{"formula": "tetragonal titanium dodecaberyllide", "case": "DFT-r2SCAN optimised crystal structure", "xc": "HSE06 + Boltzmann transport with a constant mean free path", "remark": "not checked against measurements", "transverse orbital magnetoresistance Δρ/ρ (averaged over three axes, with field times mean free path at 100 T nm) [%]": 1.4, "transverse orbital magnetoresistance Δρ/ρ (averaged over three axes, with field times mean free path at 1000 T nm) [%]": 44, "longitudinal orbital magnetoresistance Δρ/ρ (averaged over three axes, with field times mean free path at 100 T nm) [%]": 0.98, "longitudinal orbital magnetoresistance Δρ/ρ (averaged over three axes, with field times mean free path at 1000 T nm) [%]": 28}